1. bond-breaking step that turns adsorbed CO2 into adsorbed CO plus oxygen adatom on Al/Sc-terminated Al3Sc(111): RPBE//rev-vdW-DF2 (remark: not checked against measurements) energy of reaction with all species adsorbed separately -1.64 eV
2. CoCl2(10-14), reaction Co(PEt3)* + 2 Cl* → Co vacancy + CoCl2(PEt3)(g) at a top Co atom (originally bonded to 5 Cl), periodic surface cell, 1.49 nm² in area: rev-vdW-DF2//r²SCAN+rVV10 (remark: not checked against measurements; another spin state is close in energy; its electronic state is in doubt) ΔE_des of the etch product 2.15 eV
3. amorphous InGaZnO4 with 6.9 OH per 100 Å² of surface, reaction [C4H9S]* + HfCl4 → Cl* + [C4H9S]HfCl3 at a full inhibitor layer of butanethiol (bound by BuSH + OH* → C4H9S* + H2O; 5.2 per nm²), 1.16 nm² of surface per supercell: HSE06-D3(BJ)//r²SCAN+rVV10 (remark: not checked against measurements; in the adsorbed product the ligand only bridges to the surface; one patch of a glass that a learned potential made; the slab has a lower form) ΔE_rxn (separated reactants → adsorbed products) -0.98 eV
4. a-InGaO (In:Ga = 3:1), O atom (bonded to 1 In and 2 Ga; 1.71 Å from the defect) at interstitial H (charge +1; as a hydroxyl; nearest metals In at 2.5 Å, In at 2.7 Å, In at 2.7 Å, Ga at 2.8 Å and Ga at 2.9 Å): HSE06 on r²SCAN geometries (remark: such values missed their lab check; a learned potential made the glass; includes a lasting rearrangement of the glass) ¹⁷O quadrupole coupling constant (C_Q) -3.66 MHz
5. unsupported w-AlN(0001) film (P6_3mc, 10 cation layers), adsorbate-free: r²SCAN+rVV10 (remark: not checked against measurements) average cation Bader charge in cation layer 1 (counted from the positive polar surface) 2.04 e, average cation Bader charge in cation layer 2 (counted from the positive polar surface) 2.42 e, average cation Bader charge in cation layer 3 (counted from the positive polar surface) 2.42 e, average cation Bader charge in cation layer 4 (counted from the positive polar surface) 2.42 e, average cation Bader charge in cation layer 5 (counted from the positive polar surface) 2.42 e, average cation Bader charge in cation layer 6 (counted from the positive polar surface) 2.42 e
6. fivefold site of ScF3(100), ligand transfer F* + BCl3 → Cl* + BFCl2, which hands Cl to a top Sc atom (originally bonded to 5 F), periodic surface cell, 1.62 nm² in area: rev-vdW-DF2//r²SCAN+rVV10 (remark: not checked against measurements) adsorption energy of the reactant in the initial state, negative when bound -0.95 eV, energy of reaction between the separated reactants and the separated products -0.42 eV, energy of reaction from the isolated reactants to the adsorbed products, without desorption -1.40 eV, ΔE_des of the gaseous product 0.98 eV
7. isolated neutral He–Rb diatomic system, collision: head-on, energy: CM frame, electronic state: lowest found: scalar-relativistic ωB97M-V (remark: not checked against measurements) r_min(E = 1000 eV) 0.2452 angstrom, r_min(E = 3000 eV) 0.1396 angstrom
8. α-Al2O3(0001)-supported Rh_6 cluster (bare support), lowest-energy geometry found, no chemical reaction with the support: HSE06+D3(BJ)//r²SCAN+rVV10 (remark: the same calculation in r2SCAN+rVV10 missed its lab check; the program warned about an electronic state; the flat form isn't level) island binding energy per atom with respect to well-separated adatoms (> 0 if bound) 1.30 eV, E_bind per atom, free-atom reference (positive = stable) 3.21 eV, reaction energy for dissociation into adsorbed fragments of 4 and 2 atoms 2.42 eV
9. gaseous InHBr2: PBE0-D3(BJ) d_In-H (central atom-ligand bond) 1.700 angstrom, d_In-Br (central atom-ligand bond) 2.452 angstrom, IAO atomic charge at the In centre 0.77 e, q(In) of the central atom from Bader analysis 1.31 e
10. P21/c HfO2 with 6.25% of the cations replaced by Fe, charge-balanced by O vacancies at 1.56% site concentration, zero stress, one Hf30Fe2O63 special quasirandom structure (SQS): r²SCAN+rVV10 calculated density 9.851 g cm⁻³, effective frequency of the polar phonons 342 cm⁻¹
11. tetragonal ditungsten nitride (I41/amd), Al on the N site: PBEsol on r²SCAN geometries (remark: not checked against measurements; the host's order may not be its lowest) dissolution energy of Al with bulk Al and N2 as reference states 6.37 eV
12. hafnium atom replacing sulfur in a free-standing 2H-WS2 monolayer: rev-vdW-DF2 (remark: not checked against measurements) formation energy when neutral (from hcp Hf and α-S) 3.28 eV
13. one Rh atom on free-standing monolayer 1H-MoSe2 with two Se vacancies, one in each face and as close as they can be, where it lands: r²SCAN+rVV10 Bader charge of Rh -0.18 e, local magnetic moment on the Rh atom from Hirshfeld partitioning 0.80 μB, total spin magnetic moment 1 μB, closest Rh–Mo distance 2.56 angstrom
14. Al(N(CH3)2)Br2* → AlBr2* + N(CH3)2* on the Al-terminated Al3Ta(110) surface: harmonic transition-state theory on rev-vdW-DF2 (remark: this method missed its lab check on barriers) log10(k1/s⁻¹), forward step, T = 200 °C 2.1, log10(k1/s⁻¹), forward step, T = 300 °C 4.1, log10(k1/s⁻¹), forward step, T = 400 °C 5.5, 300 °C reverse rate constant per site at unit coverages, log10(k/s⁻¹) 8.5, reactive sticking coefficient at 300 °C (log10) 0.0
15. In-Ga-Zn oxide (amorphous, 2:1:3 metal atomic ratio), In atom (bonded to 5 O; to 6 O without the defect; 2.45 Å from the defect) at an O vacancy holding two H (charge +2; as one H on metal and a hydroxyl; the missing O was bonded to 1 In and 2 Zn; nearest metals Zn at 1.9 Å, In at 2.2 Å, Zn at 2.4 Å, In at 3.1 Å and Zn at 3.6 Å): r2SCAN meta-GGA (remark: not checked against measurements; a learned potential made the glass; without the cell's charged background, about 0.2 eV higher per unit of positive charge; with the core hole its sign may differ) initial-state In 1s core-level shift (CLS) from the mean In binding energy in the defect-free film 0.32 eV, initial-state In 1s core-level binding energy shift relative to the same atom in the defect-free structure 0.43 eV
16. brookite TiO2 with 1 Al for Ti and 1 Sb for Ti in 16 formula units, lowest arrangement found, stress-free: HSE06 on r²SCAN+rVV10 geometries (remark: the same calculation in r2SCAN+rVV10 missed its lab check; these methods wrongly put other TiO2 phases below rutile; the brookite cell's phonons weren't tested) E_rel (rutile reference) -14.0 meV per formula unit
17. a-SiO2 functionalized with OH at 4.1 groups/nm², surface O atom (bonded to Si, and to Hf of the adsorbate; accepting an H bond from O; 0.1 Å below the adsorbate-free surface's top heavy atom) beside reacted Hf(NEt2)4 (turned into C16H41HfN4 (with H from the slab, on O)), coverage 0.34 × 10¹⁴ cm⁻²: PBEsol ΔSCF on r²SCAN+rVV10 geometries (remark: its lab check passed, but had no case like this; one small patch, and a learned potential made the glass; the surface is metastable, as it has a lower form; other products may be lower) EB(O 1s) (adsorbate-free surface E_vac = 0, calibrated to one experimental line) 536.38 eV, O 1s binding energy shift relative to the substrate peak -1.78 eV
18. tetragonal Zr2Cd (I4/mmm): DFT (PBEsol) a-axis lattice constant 3.036 angstrom, c 13.882 angstrom
19. H-terminated Si(001)-(2×1) under +3.0% in-plane strain, reaction Si2H6(g) + H* → SiH3* + SiH4(g) (exchange with a surface group; the molecule's Si atom gives one of its own H atoms to the leaving group, and takes the surface's) at a surface Si atom, slab model with a 2.51 nm² lateral cell: r²SCAN+rVV10 (remark: not checked against measurements) ΔE_ads before reaction (negative if bound) -0.37 eV, E(separated products) − E(separated reactants) -0.29 eV, energy of reaction from isolated reactants to adsorbed products, before any product desorbs -0.51 eV, energy of desorption of the gaseous product 0.22 eV
20. S substituting for Al at the Σ3 (112)[1-10] symmetric tilt grain boundary in CsCl-type RuAl, 4.59 solute atoms per nm²: r2SCAN meta-GGA shortest S-Ru contact 2.30 angstrom, shortest S-Al contact 2.78 angstrom, net Bader charge of the S solute atom -0.65 e, extra boundary-normal displacement of the grains compared with the clean boundary (positive = expansion) 0.00 angstrom
21. cyclo[CH(Si)CHCHCHCH](ads) on Mo3Si(110), Si-terminated: optB88-vdW//rev-vdW-DF2 (remark: the same calculation in rev-vdW-DF2 missed its lab check) formation energy (gas-phase references: SiH4, CH4, H2) 5.08 eV
22. β-Si3N4 (P63/m), C on Si's site next to interstitial H, net spin 1 μB at charge -2 and 0 μB at charge -3, in a metastable form at charge -2: HISS (remark: one charge is never the lowest (negative U)) ΔQ in the one-dimensional configuration coordinate diagram (-2/-3) 4.47 amu^½ Å, maximum atomic displacement between charge states -2 and -3 0.50 angstrom
23. Si–Ge oxidation reaction between HO2⁻ and the SiF3–GeH3 molecular cluster model of SiGe in aqueous solution, multistep oxidation in 1 M etchant with 3 extra explicit solvent waters: PBE0-D3(BJ)/SMD//B3LYP-D4 (remark: this method missed its lab check; the change with temperature is unreliable; ωB97M-V's barriers for Ge and SiGe are far above those from measured etch rates) decadic logarithm of the Eyring–Polanyi rate per bond in s⁻¹ at 80 °C with etchant at 1 mol dm⁻³ 8.2
24. gaseous ScCl2Br, name: bromodichloroscandium: binary-encounter-Bethe (BEB) theory on Hartree-Fock orbitals with an ωB97M-V threshold (remark: not checked against measurements; Hartree-Fock's electronic state may differ from DFT's) maximum total electron-impact ionization cross section 13.0 Å², electron energy at the peak of the ionisation cross section 68 eV